- PdNiGe(001) (space group P4/nmm), 12.6 Å film: GGA-PBEsol work function 4.5 eV
- CoNi2Cu (space group Pmm2), (110) surface, 8.0 Å film: WC (remark: doubtful: it includes the strain energy of another functional's geometry) surface formation energy 2.4 J/m2
- Cs2PdPt2Se4 (space group Fmmm): rVV10 calculated min. direct gap 0.741 eV
- MgZnO2 (space group P3m1), (11-20) surface, 9.9 Å film: WC (remark: doubtful: it includes the strain energy of another functional's geometry) surface formation energy 1.4 J/m2
- HfTiS4 (space group Pc), (010) surface, 18.6 Å film: r²SCAN E_vac − E_CBM 5.3 eV
- MgS2(11-20) (space group R-3m), 3.9 Å film: vdW-DF-cx ionization potential (IP) 5.6 eV
- cubic perovskite potassium nickel trifluoride, barium dopant on a potassium site, 1 in 6: GGA-PBEsol calculated widest gap in the density of states around EF 1.185 eV, calculated E_LUMO − E_HOMO 0.000 eV [measured: undoped KNiF3 (cubic perovskite, Pm-3m): band gap 6.2 eV (approximate value)]
- CoGa3(100) (space group P42/mnm), 15.7 Å film: LDA (remark: doubtful: it includes the strain energy of another functional's geometry) surface formation energy 1.9 J/m2
- Si3Ge2Sn (space group P3m1), neutral H interstitial, 24-atom cell, from the pure elements: PET-OMat-S (machine-learned potential) energy of formation 1.0 eV
- WC-type niobium nitride(11-20), 4.4 Å film: GGA-PBEsol average DOS within approximately ±0.2 eV of the Fermi level 0.817 states/eV per atom
- In3Ga2As3Sb2 (space group Cm), neutral As-on-In antisite (next to 1 As and 3 Sb), 30-atom cell: PBEsol+D3 calculated E_LUMO − E_HOMO 0.000 eV
- half-Heusler TiPtGe (space group F-43m), aluminum dopant on a germanium site, 1 in 8: r²SCAN (remark: doubtful: the moment doesn't fit the electron count, so bands are partly filled on this k-mesh) net spin magnetisation per cell 0.815 μB, maximum atom-resolved spin moment 0.236 μB